Computed values

Compound	Symmetry	Theory	Remark	ΔE_mix vs. P2/c HfCl₄ and P2/c ZrCl₄ [meV atom⁻¹]
HfZrCl8	P2	DFT (PBEsol)	doubtful: it includes the strain energy of another functional's geometry	-0.085